{"formula": "Cs2LiInCl6", "sg": "P-3m1", "case": "+1.5% uniaxial strain along [1-100], other dimensions held", "xc": "PET-OMat-S (machine-learned potential)", "lowest q = 0 optical phonon frequency ν_opt (minus sign if imaginary) [cm⁻¹]": 26.35}
{"formula": "CaPtSiGe2", "sg": "I4mm", "xc": "HSE06", "lowest q = 0 optical phonon frequency ν_opt (minus sign if imaginary) [cm⁻¹]": 105.9}
{"formula": "Si5C", "sg": "P3m1", "case": "-0.8% biaxial strain in the (0001) plane", "xc": "r²SCAN", "lowest q = 0 optical phonon frequency ν_opt (minus sign if imaginary) [cm⁻¹]": 108.9}
{"formula": "rhombohedral double perovskite Ba2BiSbO6", "case": "at 2 GPa", "xc": "r²SCAN", "lowest q = 0 optical phonon frequency ν_opt (minus sign if imaginary) [cm⁻¹]": 25.97, "orientationally averaged electronic relative permittivity ε_r,∞": 4.882, "static refractive index n(0) averaged over directions": 2.210, "n_e − n_o": -0.033}
{"formula": "AlGeTe3", "sg": "P-31m", "xc": "r²SCAN+rVV10", "lowest q = 0 optical phonon frequency ν_opt (minus sign if imaginary) [cm⁻¹]": 61.49}
{"formula": "RhCu2", "sg": "P-3m1", "xc": "vdW-DF-C09", "lowest q = 0 optical phonon frequency ν_opt (minus sign if imaginary) [cm⁻¹]": 96.48}
{"formula": "TiGe", "sg": "Pnma", "xc": "PBEsol", "lowest q = 0 optical phonon frequency ν_opt (minus sign if imaginary) [cm⁻¹]": 109.1}
{"formula": "4H-zinc sulphide", "case": "+4.5% shear strain between [1-100] and [11-20]", "xc": "PBEsol", "lowest q = 0 optical phonon frequency ν_opt (minus sign if imaginary) [cm⁻¹]": 54.00, "orientationally averaged electronic relative permittivity ε_r,∞": 6.078, "static refractive index n(0) averaged over directions": 2.465, "experiment": "unstrained ZnS (phase not stated): electronic permittivity = 5.14 (298 K), refractive index = 2.37 (mean index)"}
{"formula": "CaPd7", "sg": "Fm-3m", "xc": "PBEsol", "lowest q = 0 optical phonon frequency ν_opt (minus sign if imaginary) [cm⁻¹]": 99.77, "electron-phonon coupling parameter": 0.258, "electron MFP at 300 K [nm]": 6.935}
{"formula": "ordered In0.6Ga0.2Al0.2N", "sg": "R3m", "xc": "PET-OMAD-S (machine-learned potential)", "lowest q = 0 optical phonon frequency ν_opt (minus sign if imaginary) [cm⁻¹]": 55.82, "average κ_L at 300 K [W m-1 K-1]": 45.54, "300 K lattice thermal conductivity (LTC) transverse to the c axis [W m-1 K-1]": 55.88, "average lattice thermal conductivity of the isotopically pure crystal at 300 K [W m-1 K-1]": 46.61}
{"formula": "beta-tungsten monoboride", "xc": "optB88-vdW", "lowest q = 0 optical phonon frequency ν_opt (minus sign if imaginary) [cm⁻¹]": 139.9}
{"formula": "Ba5V4O15", "sg": "P-3m1", "case": "on the lattice of Ba5Nb4O15", "xc": "PET-MAD-S 1.6+D3(BJ) (machine-learned potential)", "lowest q = 0 optical phonon frequency ν_opt (minus sign if imaginary) [cm⁻¹]": -323.6}